Computed values

Crystal & Space group & System & Functional & Remark & Result \\
\hline
lithium hexafluoromolybdate(IV) & P312, #149 & -0.5% biaxial strain in the (0001) plane & rSCAN & - & density of states within about 0.2 eV of the Fermi level 0.740 states/eV per atom; spin polarisation near the Fermi level 100 %; largest spin moment on one atom 1.717 μB \\
TiCo5 & F-43m & - & r2SCAN meta-GGA & doubtful & density of states within about 0.2 eV of the Fermi level 1.008 states/eV per atom; spin polarisation near the Fermi level -57.09 %; largest spin moment on one atom 1.886 μB; orbital moment of the most magnetic element 0.068 μB \\
MgPd2Ag & F-43m, #216 & - & DFT (PBEsol) & - & density of states within about 0.2 eV of the Fermi level 0.338 states/eV per atom; mean Fermi velocity 7.556 10⁵ m/s; energy relative to the P4/mmm structure 88.00 meV/atom \\
NbPt2Se5Te & P3m1, #156 & - & r2SCAN+rVV10 & - & density of states within about 0.2 eV of the Fermi level 0.290 states/eV per atom; shear modulus (Hill average) 25.53 GPa; Young's modulus (Hill average) 63.51 GPa; elastic constant C11 145.9 GPa; elastic constant C12 43.81 GPa; elastic constant C13 22.54 GPa \\
NiCoSi & P4/nmm & - & r2SCAN meta-GGA & - & density of states within about 0.2 eV of the Fermi level 0.718 states/eV per atom; spin polarisation near the Fermi level -71.86 %; largest spin moment on one atom 0.954 μB \\
Ca2MgAu2 & Immm, #71 & - & BEEF-vdW & - & density of states within about 0.2 eV of the Fermi level 0.537 states/eV per atom \\
NbWS4 & R3m, #160 & - & r2SCAN+D3(BJ) & - & density of states within about 0.2 eV of the Fermi level 0.434 states/eV per atom \\
SrIr2Si2 & I4/mmm, #139 & -3% uniaxial strain along [100] & HSEsol & - & density of states within about 0.2 eV of the Fermi level 0.210 states/eV per atom \\
Fe2Co3Pt2Ni & Amm2, #38 & - & r2SCAN meta-GGA & - & density of states within about 0.2 eV of the Fermi level 0.662 states/eV per atom; spin polarisation near the Fermi level -63.27 %; largest spin moment on one atom 2.929 μB \\
Cu5SnSi & P4/mmm, #123 & -3% uniaxial strain along [110] & HSE06 hybrid DFT & - & density of states within about 0.2 eV of the Fermi level 0.217 states/eV per atom \\
Cr2Ru & Fd-3m & at 4.5 GPa & MN12-SX & - & density of states within about 0.2 eV of the Fermi level 0.652 states/eV per atom \\
Ca3TaO6 & C2/m & - & r2SCAN meta-GGA & - & density of states within about 0.2 eV of the Fermi level 0.957 states/eV per atom \\
Cs2WI6 & Fm-3m & - & MS-B86bl & - & density of states within about 0.2 eV of the Fermi level 1.566 states/eV per atom \\
LaFe2Sn & P6_3/mmc, #194 & on the lattice of LaFe2Ge & DFT (PBEsol) & - & density of states within about 0.2 eV of the Fermi level 0.754 states/eV per atom; spin polarisation near the Fermi level -2.58 %; largest spin moment on one atom 1.420 μB; magnetocrystalline anisotropy (positive for an easy axis) 0.065 meV/atom; magnetocrystalline anisotropy per volume (positive for an easy axis) 0.568 MJ/m³; orbital moment of the most magnetic element 0.028 μB \\
CoTi2Cu2 & P-3m1, #164 & - & v2-sregTM & - & density of states within about 0.2 eV of the Fermi level 1.043 states/eV per atom; spin polarisation near the Fermi level -14.22 %; largest spin moment on one atom 0.874 μB \\
Hf6CoSe2 & P-62m, #189 & +0.8% uniaxial strain along [1-100] & DFT (PBEsol) & - & density of states within about 0.2 eV of the Fermi level 0.522 states/eV per atom; energy relative to the unstrained cell 0.558 meV/atom; uniaxial stress, positive in tension 1.317 GPa \\
Pb2Cr3As2O2 & I-4m2, #119 & -2% biaxial strain in the (001) plane & HSE06 hybrid DFT & doubtful & density of states within about 0.2 eV of the Fermi level 0.259 states/eV per atom; spin polarisation near the Fermi level 40.51 %; largest spin moment on one atom 3.647 μB; energy relative to the unstrained cell 5.002 meV/atom; mean in-plane stress, positive in tension -2.503 GPa \\
SrLa2Ni3Ag3 & P-62m & - & r2SCAN meta-GGA & - & density of states within about 0.2 eV of the Fermi level 0.459 states/eV per atom \\
Y2ZrO2 & I4/mmm, #139 & - & r2SCAN meta-GGA & - & density of states within about 0.2 eV of the Fermi level 0.832 states/eV per atom; shear modulus (Hill average) 32.93 GPa; Young's modulus (Hill average) 83.88 GPa; elastic constant C11 122.9 GPa; elastic constant C12 62.19 GPa; elastic constant C13 32.15 GPa \\
LuPt2Al2 & P4/nmm, #129 & on the lattice of LaPt2Al2 & r2SCAN meta-GGA & doubtful & density of states within about 0.2 eV of the Fermi level 0.635 states/eV per atom \\
Au2AsBi & I-42d, #122 & - & BEEF-vdW & - & density of states within about 0.2 eV of the Fermi level 0.535 states/eV per atom \\
CoMn & Pnma, #62 & - & r2SCAN+rVV10 & - & density of states within about 0.2 eV of the Fermi level 0.957 states/eV per atom \\
La2IrGe & P2_1/m, #11 & - & rVV10+SOC & - & density of states within about 0.2 eV of the Fermi level 0.871 states/eV per atom \\
Pd7Hg & Fm-3m & - & r2SCAN meta-GGA & doubtful & density of states within about 0.2 eV of the Fermi level 1.570 states/eV per atom \\
Ir5Ni & Amm2 & at 8 GPa & BLYP & - & density of states within about 0.2 eV of the Fermi level 1.313 states/eV per atom \\
InB4P3As2 & R3m, #160 & - & r2SCAN+rVV10 & - & density of states within about 0.2 eV of the Fermi level 0.157 states/eV per atom \\
Ge5Sn & Cmmm, #65 & - & DFT (PBEsol) & - & density of states within about 0.2 eV of the Fermi level 0.459 states/eV per atom \\
Sr2Ga2Bi & Cmmm, #65 & - & MS0 & - & density of states within about 0.2 eV of the Fermi level 0.514 states/eV per atom \\
Hf3SiO & Cmcm, #63 & - & BEEF-vdW & - & density of states within about 0.2 eV of the Fermi level 0.290 states/eV per atom \\
MnPt4Ni5 & P4/m & - & DFT-LDA & - & density of states within about 0.2 eV of the Fermi level 1.693 states/eV per atom; spin polarisation near the Fermi level -4.92 %; largest spin moment on one atom 3.002 μB \\
CuCo2CrO4 & C2/m, #12 & +1.6% biaxial strain in the (001) plane & DFT (PBEsol) & - & density of states within about 0.2 eV of the Fermi level 0.258 states/eV per atom; spin polarisation near the Fermi level 10.04 %; largest spin moment on one atom 3.331 μB; energy relative to the unstrained cell 5.447 meV/atom; mean in-plane stress, positive in tension 5.561 GPa \\
Nb4W2CoCu & R-3m, #166 & - & r2SCAN meta-GGA & - & density of states within about 0.2 eV of the Fermi level 0.679 states/eV per atom; spin polarisation near the Fermi level 25.52 %; shear modulus (Hill average) 71.65 GPa; Young's modulus (Hill average) 192.5 GPa; elastic constant C11 305.9 GPa; elastic constant C12 162.1 GPa \\